Relaxed structures from a DFT study of Cr on Si's site at the C core of the Frank partial of vacancy type in SiC (P63mc)

They can include metastable forms and reference structures, such as a clean host or a free molecule. Learned potentials proposed many of the starting structures, and made any amorphous part.

The defect in the dipole's cell (C360CrSi359, charge -2, net moment 2 μB), relaxed in r2SCAN:
720
Lattice="15.9459 -19.0004 0.0069 16.0182 19.0004 0.1043 0 0 12.3107" pbc="T T T"
Si 19.473 -8.427 0.048
C 14.196 -6.489 0.046
C 21.252 -8.986 0.052
Si 24.8 -8.032 0.065
C 19.48 -6.54 0.068
Si 15.981 -5.927 0.063
Si 21.236 -5.858 0.072
C 16.029 -4.058 0.095
C 21.251 -3.995 0.088
C 10.712 -3.721 0.059
Si 17.793 -3.434 0.1
Si 12.545 -3.339 0.094
C 17.866 -1.563 0.132
Si 16.127 -0.934 0.144
Si 21.352 -0.905 0.13
C 8.983 2.879 0.119
C 19.487 3.42 0.136
Si 10.724 3.75 0.147
Si 21.25 3.977 0.128
Si 16.027 4.055 0.139
C 10.689 5.611 0.112
Si 7.115 5.764 0.068
C 21.275 5.843 0.1
C 16.008 5.929 0.114
Si 12.455 6.377 0.113
Si 17.77 6.568 0.107
C 7.127 7.672 0.064
C 12.469 8.256 0.093
C 17.768 8.46 0.087
Si 10.661 8.689 0.085
Si 15.992 9.077 0.088
C 10.665 10.57 0.066
C 12.683 -1.512 0.173
Si 10.967 -0.871 0.214
C 16.111 0.931 0.171
C 21.253 0.919 0.237
Si 14.376 1.55 0.19
Si 19.528 1.547 0.182
C 14.287 3.41 0.15
C 11.01 0.918 0.276
Si 9.173 1.024 0.35
Cr 6.529 0.284 1.15
C 8.001 -3.351 1.405
Si 4.471 -2.283 1.429
C 4.457 -0.387 1.383
Si 0.797 0.321 1.441
C 25.277 0.462 1.431
C 16.788 -16.752 1.482
C 18.621 -14.192 1.529
C 13.237 -14.038 1.51
Si 15.035 -13.49 1.521
C 15.045 -11.569 1.546
C 9.732 -11.105 1.522
Si 13.288 -10.825 1.54
C 7.945 -8.398 1.504
Si 11.515 -8.153 1.54
C 6.165 -5.688 1.48
Si 7.971 -5.242 1.463
C 2.631 -2.916 1.455
Si 27.19 0.526 1.523
C 6.359 2.485 1.523
Si 2.676 2.879 1.484
Si 20.408 -13.498 1.556
C 20.4 -11.568 1.578
Si 18.608 -10.988 1.565
C 18.597 -9.088 1.581
C 13.268 -8.932 1.555
C 23.926 -8.737 1.603
Si 16.83 -8.453 1.576
Si 22.119 -8.297 1.596
C 16.844 -6.564 1.599
C 22.118 -6.43 1.608
C 11.522 -6.272 1.555
Si 18.609 -5.931 1.609
Si 13.339 -5.834 1.587
Si 23.866 -5.703 1.603
C 18.644 -4.06 1.633
C 13.396 -3.985 1.629
C 23.843 -3.886 1.602
Si 15.179 -3.417 1.639
Si 20.396 -3.398 1.633
Si 9.808 -3.028 1.596
Si 25.493 -2.963 1.598
C 29.112 -2.933 1.58
Si 24.224 -1.085 1.562
C 30.898 -0.307 1.557
C 27.372 2.52 1.579
Si 29.191 3.023 1.589
Si 8.016 3.355 1.633
Si 23.88 3.788 1.587
C 8.044 5.26 1.619
C 23.934 5.64 1.598
C 18.639 5.928 1.648
Si 25.755 5.995 1.611
Si 9.776 6.113 1.643
Si 20.417 6.499 1.637
C 9.801 7.996 1.627
Si 7.983 8.385 1.606
C 15.123 8.422 1.631
C 20.417 8.383 1.62
Si 23.994 8.713 1.613
Si 13.329 8.944 1.629
Si 18.656 9.073 1.623
C 13.32 10.843 1.61
C 18.642 10.971 1.607
Si 11.511 11.306 1.604
Si 22.202 11.407 1.604
Si 16.859 11.632 1.606
C 11.497 13.22 1.594
C 16.841 13.549 1.589
Si 13.219 14.092 1.589
Si 18.64 14.174 1.582
Si 14.976 16.756 1.567
C 15.268 -1.552 1.682
C 20.485 -1.542 1.665
Si 13.539 -0.916 1.707
Si 18.727 -0.933 1.674
C 13.547 0.927 1.736
C 18.679 0.929 1.715
Si 16.947 1.561 1.706
C 11.672 3.323 1.695
C 16.889 3.439 1.68
C 22.092 3.354 1.669
Si 13.402 3.99 1.684
Si 18.639 4.051 1.673
C 13.369 5.842 1.656
Si 15.123 6.536 1.65
C 9.917 -1.188 1.767
Si 11.803 1.507 1.786
Si 22.177 1.497 1.806
C 8.683 -0.114 2.046
C 7.313 -0.663 2.669
Si 7.189 -2.556 2.913
Si 3.576 0.298 2.911
Si 24.468 1.265 2.93
C 14.046 -16.692 3.02
Si 15.879 -16.1 3.025
Si 8.848 -7.861 3.043
C 8.835 -5.966 3.022
Si 5.312 -4.955 3.012
C 5.348 -3.024 2.978
C 1.712 -0.325 2.975
C 3.594 2.247 3.012
Si 5.411 2.961 3.03
C 15.917 -14.171 3.056
Si 17.717 -13.553 3.07
Si 12.384 -13.302 3.053
C 17.719 -11.63 3.098
C 12.387 -11.386 3.074
Si 15.945 -10.968 3.091
Si 21.263 -10.873 3.127
Si 10.638 -10.576 3.064
C 15.936 -9.072 3.109
C 21.252 -8.985 3.131
C 10.602 -8.685 3.072
Si 14.179 -8.367 3.101
Si 19.473 -8.427 3.126
Si 24.8 -8.032 3.143
C 14.197 -6.489 3.123
C 19.48 -6.54 3.145
C 24.801 -6.163 3.142
Si 15.981 -5.927 3.14
Si 21.236 -5.858 3.149
Si 10.659 -5.579 3.092
Si 26.522 -5.257 3.14
C 10.707 -3.714 3.136
Si 22.991 -3.308 3.141
C 26.492 -3.331 3.135
Si 28.161 -2.327 3.116
C 23.152 -1.417 3.125
C 28.071 -0.271 3.077
Si 29.965 0.353 3.096
C 24.704 3.094 3.11
Si 26.544 3.318 3.125
C 5.372 4.923 3.104
C 26.605 5.245 3.147
Si 7.115 5.766 3.146
Si 23.076 6.319 3.145
C 7.127 7.673 3.146
C 10.665 10.57 3.146
C 21.304 10.837 3.145
C 15.975 10.979 3.149
Si 14.176 11.555 3.145
Si 19.539 11.581 3.143
C 14.148 13.494 3.13
C 19.528 13.497 3.125
Si 15.931 14.188 3.124
C 15.905 16.114 3.108
Si 17.733 16.751 3.091
C 16.029 -4.058 3.172
C 21.252 -3.995 3.166
Si 17.793 -3.434 3.177
Si 12.543 -3.339 3.17
C 17.866 -1.563 3.209
C 12.672 -1.511 3.243
Si 16.126 -0.933 3.22
Si 21.353 -0.905 3.208
C 16.109 0.931 3.246
C 8.984 2.879 3.189
C 14.287 3.41 3.226
C 19.487 3.42 3.214
Si 10.723 3.75 3.222
Si 21.25 3.977 3.205
Si 16.027 4.055 3.216
C 10.689 5.612 3.189
C 21.275 5.843 3.177
C 16.008 5.929 3.192
Si 12.455 6.377 3.191
Si 17.77 6.568 3.185
C 23.076 8.195 3.15
C 12.469 8.256 3.172
C 17.768 8.46 3.165
Si 10.661 8.689 3.163
Si 21.322 8.947 3.156
Si 15.992 9.077 3.166
Si 10.953 -0.874 3.287
C 11.012 0.913 3.345
C 21.253 0.919 3.315
Si 14.374 1.55 3.263
Si 19.529 1.547 3.26
Si 9.188 1.03 3.448
Si 6.333 0.218 4.27
C 4.483 -0.362 4.435
Si 7.972 -5.245 4.548
C 8.002 -3.355 4.497
C 2.629 -2.906 4.531
Si 4.461 -2.311 4.499
Si 0.791 0.321 4.516
C 25.277 0.462 4.509
C 16.787 -16.752 4.56
C 18.619 -14.193 4.608
C 13.237 -14.038 4.588
Si 15.035 -13.49 4.599
Si 20.403 -13.494 4.638
C 15.044 -11.569 4.624
C 9.732 -11.105 4.6
Si 18.607 -10.987 4.645
Si 13.288 -10.825 4.617
C 13.268 -8.932 4.633
C 7.946 -8.398 4.582
Si 11.515 -8.153 4.617
C 11.521 -6.271 4.631
C 6.165 -5.689 4.558
Si 24.224 -1.085 4.64
C 30.895 -0.307 4.637
Si 27.189 0.526 4.601
C 6.344 2.305 4.561
Si 2.672 2.878 4.553
Si 14.975 16.756 4.645
C 20.398 -11.567 4.662
C 18.597 -9.088 4.659
C 23.926 -8.739 4.682
Si 16.83 -8.453 4.654
Si 22.119 -8.297 4.675
C 16.844 -6.564 4.676
C 22.118 -6.43 4.686
Si 18.61 -5.932 4.686
Si 13.339 -5.833 4.664
Si 23.866 -5.703 4.681
C 18.645 -4.061 4.71
C 13.397 -3.984 4.704
C 23.842 -3.886 4.68
Si 15.179 -3.417 4.715
Si 20.396 -3.398 4.711
Si 9.812 -3.022 4.681
Si 25.493 -2.963 4.676
C 29.112 -2.933 4.658
C 20.485 -1.542 4.742
C 27.372 2.519 4.657
Si 29.19 3.022 4.667
Si 8.03 3.313 4.704
C 22.092 3.354 4.747
Si 23.88 3.787 4.665
C 8.029 5.229 4.696
C 23.934 5.639 4.676
C 13.369 5.841 4.733
C 18.639 5.928 4.726
Si 25.755 5.995 4.688
Si 9.775 6.102 4.72
Si 15.124 6.535 4.728
Si 20.416 6.499 4.715
C 9.797 7.988 4.704
Si 7.982 8.383 4.685
C 15.123 8.422 4.709
C 20.417 8.383 4.698
Si 23.994 8.713 4.69
Si 13.329 8.944 4.707
Si 18.656 9.072 4.701
C 13.32 10.843 4.688
C 18.642 10.971 4.686
Si 11.511 11.305 4.683
Si 22.202 11.406 4.682
Si 16.86 11.632 4.684
C 11.497 13.22 4.673
C 16.842 13.553 4.667
Si 13.219 14.092 4.666
Si 18.641 14.172 4.658
C 15.267 -1.553 4.756
Si 13.537 -0.916 4.78
Si 18.728 -0.933 4.75
C 13.55 0.926 4.81
C 18.678 0.929 4.792
Si 16.947 1.561 4.782
C 11.672 3.32 4.77
C 16.889 3.438 4.757
Si 13.403 3.989 4.761
Si 18.639 4.051 4.75
C 9.938 -1.185 4.862
Si 11.808 1.503 4.86
Si 22.176 1.497 4.884
C 8.755 -0.071 5.109
C 7.277 -0.562 5.667
Si 7.183 -2.518 5.976
C 1.72 -0.326 6.047
Si 3.568 0.302 6.003
Si 24.468 1.265 6.008
C 14.046 -16.693 6.098
Si 15.878 -16.1 6.103
C 15.916 -14.172 6.134
Si 17.715 -13.556 6.148
Si 12.384 -13.302 6.131
Si 10.638 -10.577 6.142
C 10.603 -8.685 6.15
Si 8.848 -7.862 6.122
C 8.837 -5.967 6.101
Si 5.316 -4.953 6.089
C 5.348 -3.01 6.052
C 3.589 2.238 6.088
Si 5.405 2.912 6.108
C 17.718 -11.633 6.176
C 12.386 -11.386 6.152
Si 15.944 -10.969 6.169
Si 21.264 -10.875 6.205
C 15.937 -9.072 6.186
C 21.254 -8.987 6.21
Si 14.179 -8.367 6.178
Si 19.474 -8.428 6.204
Si 24.8 -8.033 6.221
C 14.198 -6.489 6.2
C 19.481 -6.541 6.223
C 24.801 -6.163 6.22
Si 15.982 -5.928 6.218
Si 21.236 -5.858 6.227
Si 10.662 -5.579 6.17
Si 26.522 -5.257 6.218
C 16.03 -4.058 6.248
C 21.251 -3.995 6.244
C 10.712 -3.716 6.214
Si 12.548 -3.339 6.248
Si 22.991 -3.307 6.219
C 26.492 -3.331 6.213
Si 28.161 -2.327 6.194
C 23.151 -1.417 6.202
C 28.071 -0.271 6.155
Si 29.964 0.353 6.175
C 24.703 3.094 6.187
Si 26.544 3.318 6.203
C 5.382 4.882 6.165
C 26.605 5.245 6.225
Si 7.116 5.752 6.223
Si 23.075 6.318 6.223
C 7.127 7.662 6.222
C 23.076 8.195 6.228
C 12.468 8.255 6.249
C 17.768 8.46 6.244
Si 10.659 8.686 6.241
Si 21.322 8.947 6.234
Si 15.992 9.077 6.244
C 10.664 10.568 6.223
C 21.304 10.838 6.224
C 15.975 10.98 6.226
Si 14.176 11.555 6.223
Si 19.54 11.583 6.221
C 14.149 13.495 6.208
C 19.53 13.502 6.202
Si 15.932 14.189 6.203
C 15.906 16.116 6.186
Si 17.733 16.75 6.172
Si 17.793 -3.434 6.254
C 17.867 -1.563 6.285
C 12.687 -1.513 6.324
Si 16.127 -0.934 6.295
Si 21.352 -0.905 6.285
C 16.111 0.93 6.322
Si 14.377 1.549 6.339
Si 19.527 1.547 6.337
C 8.985 2.867 6.27
C 14.287 3.41 6.304
C 19.487 3.419 6.291
Si 10.727 3.746 6.299
Si 21.25 3.977 6.283
Si 16.027 4.055 6.293
C 10.688 5.607 6.266
C 21.275 5.843 6.255
C 16.008 5.929 6.27
Si 12.455 6.376 6.268
Si 17.77 6.567 6.262
Si 10.974 -0.873 6.369
C 11.036 0.916 6.428
C 21.252 0.919 6.393
Si 9.215 1.023 6.535
Si 6.351 0.227 7.368
C 4.493 -0.359 7.511
C 16.788 -16.753 7.638
C 6.168 -5.682 7.635
Si 7.975 -5.233 7.619
C 8.003 -3.328 7.561
C 2.632 -2.904 7.609
Si 4.464 -2.308 7.582
Si 0.796 0.322 7.597
C 25.276 0.462 7.586
C 6.348 2.289 7.642
Si 2.671 2.875 7.637
C 18.621 -14.198 7.684
C 13.237 -14.038 7.666
Si 15.034 -13.49 7.677
Si 20.409 -13.516 7.711
C 15.044 -11.57 7.702
C 20.402 -11.582 7.734
C 9.732 -11.105 7.678
Si 18.609 -10.993 7.721
Si 13.288 -10.826 7.695
C 18.599 -9.092 7.737
C 13.269 -8.933 7.71
Si 16.831 -8.455 7.732
C 7.945 -8.399 7.659
Si 11.516 -8.154 7.694
C 11.525 -6.273 7.707
Si 13.341 -5.835 7.741
C 29.113 -2.933 7.736
Si 24.223 -1.085 7.718
C 30.9 -0.307 7.714
Si 27.189 0.526 7.679
C 27.372 2.519 7.735
Si 29.19 3.022 7.745
Si 23.879 3.787 7.742
C 11.497 13.219 7.75
C 16.844 13.554 7.745
Si 13.219 14.092 7.744
Si 18.643 14.173 7.738
Si 14.976 16.756 7.724
C 23.926 -8.741 7.758
Si 22.12 -8.297 7.752
C 16.844 -6.565 7.754
C 22.119 -6.431 7.764
Si 18.61 -5.932 7.764
Si 23.867 -5.702 7.759
C 18.644 -4.061 7.788
C 13.401 -3.986 7.781
C 23.842 -3.885 7.758
Si 15.183 -3.417 7.792
Si 20.395 -3.398 7.788
Si 9.82 -3.019 7.756
Si 25.493 -2.963 7.754
C 15.277 -1.554 7.833
C 20.484 -1.542 7.82
Si 18.726 -0.934 7.828
Si 8.034 3.307 7.786
C 11.674 3.322 7.849
C 16.889 3.438 7.835
C 22.092 3.353 7.825
Si 13.404 3.989 7.839
Si 18.639 4.051 7.828
C 8.029 5.222 7.774
C 23.934 5.64 7.754
C 13.37 5.841 7.811
C 18.639 5.928 7.804
Si 25.755 5.995 7.766
Si 9.775 6.099 7.798
Si 15.124 6.535 7.806
Si 20.416 6.499 7.793
C 9.797 7.985 7.782
Si 7.982 8.38 7.762
C 15.123 8.422 7.786
C 20.417 8.384 7.776
Si 23.993 8.712 7.768
Si 13.329 8.943 7.784
Si 18.656 9.073 7.779
C 13.32 10.843 7.765
C 18.643 10.972 7.763
Si 11.511 11.305 7.76
Si 22.204 11.408 7.759
Si 16.86 11.633 7.762
C 9.956 -1.186 7.938
Si 13.551 -0.917 7.858
C 13.561 0.926 7.89
C 18.678 0.928 7.87
Si 11.823 1.506 7.941
Si 16.946 1.561 7.861
Si 22.176 1.497 7.962
C 8.766 -0.08 8.178
C 7.295 -0.57 8.732
C 5.354 -3.008 9.13
Si 7.192 -2.517 9.063
C 1.726 -0.326 9.125
Si 3.577 0.302 9.094
Si 24.468 1.265 9.086
C 14.047 -16.693 9.175
Si 15.88 -16.101 9.183
C 15.917 -14.172 9.211
Si 17.716 -13.557 9.227
Si 12.384 -13.302 9.209
C 12.387 -11.386 9.23
Si 15.944 -10.969 9.246
Si 10.638 -10.577 9.219
C 10.604 -8.686 9.227
Si 8.849 -7.862 9.196
C 8.84 -5.969 9.171
Si 10.665 -5.582 9.244
Si 5.319 -4.95 9.169
C 28.072 -0.271 9.232
C 3.593 2.236 9.17
Si 5.41 2.903 9.201
C 5.385 4.877 9.243
C 17.718 -11.634 9.252
Si 21.264 -10.876 9.278
C 15.937 -9.072 9.264
C 21.254 -8.988 9.285
Si 14.18 -8.367 9.256
Si 19.474 -8.429 9.281
Si 24.8 -8.033 9.298
C 14.197 -6.489 9.279
C 19.481 -6.541 9.3
C 24.801 -6.163 9.297
Si 15.982 -5.928 9.296
Si 21.236 -5.858 9.305
Si 26.522 -5.257 9.295
C 16.029 -4.058 9.327
C 21.251 -3.995 9.321
C 10.719 -3.721 9.286
Si 17.793 -3.434 9.332
Si 12.553 -3.341 9.323
Si 22.99 -3.307 9.297
C 26.492 -3.33 9.291
Si 28.162 -2.327 9.272
C 23.151 -1.417 9.28
Si 29.965 0.353 9.253
C 24.703 3.094 9.265
Si 26.544 3.318 9.281
C 26.605 5.245 9.303
C 10.687 5.606 9.344
Si 7.117 5.751 9.301
C 21.275 5.843 9.333
C 16.008 5.929 9.347
Si 23.075 6.318 9.301
Si 12.455 6.375 9.346
Si 17.77 6.567 9.34
C 7.127 7.661 9.298
C 23.076 8.195 9.305
C 12.468 8.255 9.327
C 17.768 8.461 9.321
Si 10.659 8.685 9.319
Si 21.322 8.948 9.311
Si 15.992 9.078 9.321
C 10.664 10.567 9.3
C 21.305 10.839 9.3
C 15.975 10.98 9.304
Si 14.176 11.555 9.301
Si 19.541 11.584 9.299
C 14.15 13.495 9.285
C 19.532 13.503 9.28
Si 15.933 14.189 9.281
C 15.908 16.116 9.264
Si 17.735 16.75 9.254
C 17.867 -1.563 9.365
C 12.702 -1.516 9.397
Si 10.997 -0.875 9.441
Si 16.128 -0.934 9.376
Si 21.352 -0.905 9.363
C 16.111 0.93 9.403
Si 14.377 1.549 9.422
Si 19.527 1.547 9.415
C 8.985 2.862 9.351
C 14.287 3.409 9.383
C 19.487 3.419 9.369
Si 10.728 3.745 9.379
Si 21.25 3.977 9.361
Si 16.027 4.055 9.372
C 11.045 0.915 9.502
C 21.252 0.918 9.47
Si 9.226 1.015 9.606
Si 6.364 0.202 10.478
C 8.018 -3.359 10.631
C 4.503 -0.363 10.597
C 16.791 -16.752 10.716
C 13.237 -14.038 10.743
C 7.947 -8.398 10.736
C 6.17 -5.685 10.713
Si 7.98 -5.244 10.692
C 2.635 -2.903 10.688
Si 4.47 -2.308 10.666
Si 0.798 0.321 10.678
C 25.277 0.462 10.664
C 6.355 2.295 10.741
Si 2.677 2.875 10.723
C 18.621 -14.196 10.761
Si 15.035 -13.49 10.754
Si 20.406 -13.502 10.786
C 15.045 -11.569 10.779
C 20.399 -11.571 10.805
C 9.732 -11.105 10.755
Si 18.608 -10.989 10.796
Si 13.288 -10.825 10.773
C 18.598 -9.089 10.814
C 13.268 -8.933 10.788
C 23.926 -8.739 10.835
Si 16.83 -8.453 10.809
Si 22.119 -8.297 10.829
Si 11.515 -8.154 10.772
C 16.844 -6.564 10.832
C 22.118 -6.431 10.841
C 11.523 -6.273 10.786
Si 18.61 -5.932 10.842
Si 13.339 -5.834 10.82
Si 23.866 -5.703 10.836
C 23.842 -3.886 10.835
Si 9.828 -3.032 10.827
Si 25.493 -2.963 10.831
C 29.113 -2.933 10.813
Si 24.223 -1.085 10.795
C 30.899 -0.306 10.79
Si 27.19 0.526 10.757
C 27.372 2.52 10.813
Si 29.191 3.022 10.823
Si 23.879 3.787 10.82
C 23.934 5.64 10.831
Si 25.755 5.995 10.844
Si 7.982 8.383 10.839
Si 23.994 8.713 10.845
C 13.32 10.843 10.842
C 18.643 10.972 10.84
Si 11.512 11.305 10.837
Si 22.203 11.408 10.837
Si 16.861 11.633 10.839
C 11.497 13.22 10.827
C 16.844 13.554 10.822
Si 13.219 14.093 10.822
Si 18.644 14.174 10.817
Si 14.977 16.756 10.802
C 18.644 -4.061 10.866
C 13.398 -3.985 10.862
Si 15.181 -3.417 10.872
Si 20.395 -3.398 10.866
C 15.272 -1.553 10.915
C 20.485 -1.542 10.898
Si 13.544 -0.917 10.942
Si 18.727 -0.934 10.907
C 18.678 0.928 10.948
Si 16.947 1.561 10.94
Si 8.032 3.312 10.868
C 11.673 3.322 10.929
C 16.889 3.438 10.913
C 22.092 3.353 10.902
Si 13.403 3.989 10.918
Si 18.639 4.051 10.906
C 8.029 5.228 10.851
C 13.369 5.842 10.889
C 18.639 5.928 10.881
Si 9.775 6.101 10.877
Si 15.124 6.535 10.883
Si 20.416 6.499 10.87
C 9.798 7.987 10.86
C 15.123 8.422 10.864
C 20.417 8.384 10.853
Si 13.329 8.944 10.862
Si 18.657 9.073 10.856
C 9.991 -1.202 10.995
C 13.554 0.925 10.973
Si 11.812 1.506 11.024
Si 22.176 1.497 11.039
C 8.795 -0.136 11.226
C 7.387 -0.679 11.716
Si 7.195 -2.524 12.118
Si 5.318 -4.946 12.245
C 5.356 -3.01 12.206
C 1.722 -0.324 12.2
Si 3.598 0.298 12.198
Si 24.468 1.265 12.163
C 14.047 -16.692 12.252
Si 15.88 -16.1 12.26
C 15.918 -14.171 12.289
Si 17.718 -13.554 12.304
Si 12.384 -13.302 12.286
C 17.72 -11.631 12.33
C 12.387 -11.386 12.307
Si 15.945 -10.969 12.323
Si 10.638 -10.576 12.297
C 15.937 -9.072 12.342
C 10.603 -8.685 12.305
Si 14.179 -8.367 12.334
Si 8.848 -7.862 12.275
C 8.837 -5.968 12.253
Si 10.662 -5.583 12.326
Si 28.161 -2.327 12.349
C 28.072 -0.271 12.31
Si 29.966 0.353 12.33
C 3.6 2.244 12.252
Si 5.418 2.938 12.304
C 24.704 3.093 12.343
C 5.376 4.914 12.31
C 15.907 16.116 12.341
Si 17.738 16.752 12.334
Si 21.263 -10.874 12.355
C 24.801 -6.163 12.374
Si 26.522 -5.257 12.373
Si 22.991 -3.308 12.374
C 26.492 -3.331 12.368
C 23.151 -1.417 12.358
Si 26.544 3.318 12.358
C 26.605 5.245 12.38
Si 23.076 6.319 12.378
C 23.077 8.195 12.383
Si 21.322 8.948 12.389
C 21.305 10.837 12.377
C 15.975 10.979 12.381
Si 14.176 11.555 12.378
Si 19.541 11.584 12.376
C 14.149 13.494 12.363
C 19.532 13.501 12.358
Si 15.932 14.189 12.359
